When a V_O center in Sn33.33O66.67 glass (at.%) (avg. over sites, E_F = 0 at the VBM, O2 molecule reference) is calculated with HSE (remark: this method failed its lab check; a learned potential made the glass), the E_form for charge state +2 is -2.66 eV and the E_form for charge state 0 is 2.57 eV.
When a Pb_Si center in N57.14Si42.86 glass (site-averaged, E_F at VBM, μ from fcc Pb and elemental Si) is calculated with r²SCAN (remark: the same calculation in HSE06 failed its lab check in oxides; a learned potential made the glass), the E_form for charge state +1 is 6.44 eV, the E_form for charge state 0 is 6.39 eV, the E_form for charge state -1 is 7.57 eV and the E_form for charge state -2 is 8.75 eV.
When a Ti_Ga center in Ga40O60 glass (at.%) (⟨E_f⟩ over sites, E_F = 0 relative to VBM, elemental references Ti (ω phase) and Ga (α phase)) is calculated with r²SCAN (remark: the same calculation in HSE06 failed its lab check; a learned potential made the glass; only 1 of 6 sites gave a value), the E_form for charge state -1 is 1.31 eV.
When a F_i center in Al42.86N14.29O42.86 glass (at.%) (avg. over sites, E_F = 0 at the VBM, F2 molecule reference) is calculated with HSE (remark: this method failed its lab check in oxides; a learned potential made the glass), the E_form for charge state -1 is -0.60 eV.
We ran r²SCAN on a Na_i center in Ge33.33O66.67 glass (at.%) (averaged over sites, E_F = E_VBM, μ_Na from bcc Na) (remark: the same calculation in HSE06 failed its lab check; a learned potential made the glass; only 1 of 6 sites gave a value) and found that its E_form for charge state 0 is -1.26 eV.
We ran r²SCAN on a Mg_La center in La40O60 glass (at.%) (site-averaged, E_F at VBM, referenced to hcp Mg and dhcp La) (remark: the same calculation in HSE06 failed its lab check; a learned potential made the glass) and found that its E_form for charge state 0 is 4.56 eV and its E_form for charge state -1 is 4.77 eV.
When a P_Zr center in Zr33.33O66.67 glass (at.%) (site-averaged, E_F at the VBM, relative to black P and ω-Zr) is calculated with r²SCAN (remark: the same calculation in HSE06 failed its lab check; a learned potential made the glass), the E_form for charge state +1 is 2.65 eV, the E_form for charge state 0 is 6.33 eV and the E_form for charge state -1 is 8.62 eV.
We ran r²SCAN on a B_Si center in Zr16.67Si16.67O66.67 glass (at.%) (mean of the sampled sites, E_F = E_v, relative to elemental Si and α-rhombohedral B) (remark: the same calculation in HSE06 failed its lab check; a learned potential made the glass) and found that its E_form for charge state 0 is 3.75 eV and its E_form for charge state -1 is 4.15 eV.